Crystal, Symmetry, Method, Remark, Result
BiMg2SrSb, "P3m1, #156", r2SCAN+rVV10 and r2SCAN, signs depend on the cell's orientation, piezoelectric matrix element d15 (strain-charge form) 0.1 pC/N; piezoelectric matrix element d22 (strain-charge form) 0.0 pC/N; piezoelectric matrix element d31 (strain-charge form) -0.1 pC/N; piezoelectric matrix element d33 (strain-charge form) 0.2 pC/N
SnHfTe4, "Cmc2_1, #36", r2SCAN+rVV10 and r2SCAN, signs depend on the cell's orientation, piezoelectric matrix element d15 (strain-charge form) 2.5 pC/N; piezoelectric matrix element d24 (strain-charge form) 18.0 pC/N; piezoelectric matrix element d31 (strain-charge form) -0.6 pC/N; piezoelectric matrix element d32 (strain-charge form) 4.0 pC/N; piezoelectric matrix element d33 (strain-charge form) 1.8 pC/N
Ga5As3Se3, "Pmm2, #25", r2SCAN+rVV10 and r2SCAN, signs depend on the cell's orientation, piezoelectric matrix element d15 (strain-charge form) -5.3 pC/N; piezoelectric matrix element d24 (strain-charge form) -3.5 pC/N; piezoelectric matrix element d31 (strain-charge form) -1.3 pC/N; piezoelectric matrix element d32 (strain-charge form) 0.1 pC/N; piezoelectric matrix element d33 (strain-charge form) 0.0 pC/N
ordered Ga0.75Al0.25Sb, "P-43m, #215", r2SCAN+rVV10 and r2SCAN, signs depend on the cell's orientation, piezoelectric matrix element d14 (strain-charge form) -4.2 pC/N